Task: estimate the r2SCAN result for Co3Si2 (P-3m1).
Answer: bulk modulus 222 GPa

Q: What does r2SCAN give for AgPd5S8 (F-43m)?
A: The cell volume per atom is 18.6 Å³/atom.